First-principles data

| compound | case | functional | remark | result |
|---|---|---|---|---|
| pristine amorphous HfO<sub>2</sub> | MoO2Cl2 adsorbed on a full inhibitor layer of butanethiol (bound by BuSH → C4H9S* + H*; 0.8 per nm²), supercell area 1.19 nm², p<sub>gas</sub> = 10 Pa | transition-state theory on r²SCAN+rVV10 | not checked against measurements; one patch of a glass that a learned potential made; with estimated vibrations | common logarithm of the fraction of sites occupied by the intact molecule at equilibrium at 400 °C, disregarding reactions 0.0 |
| polar orthorhombic (Pca21) ZrO2 with Sr on 3.12% of the cation sites and compensating vacancies on 1.56% of the O sites | (111) film at +1% biaxial strain, one quasi-random Zr31SrO63 cell, uniform polarization reversal with oxygen crossing the cation planes, through Pbcm | r2SCAN meta-GGA | not checked against measurements | energy barrier for polarization reversal 144.3 meV per formula unit; total energy change on polarization reversal with the dopant configuration frozen -0.2 meV per formula unit; half of the polarisation reversal 2P_s along the c-axis 67.7 μC/cm2 |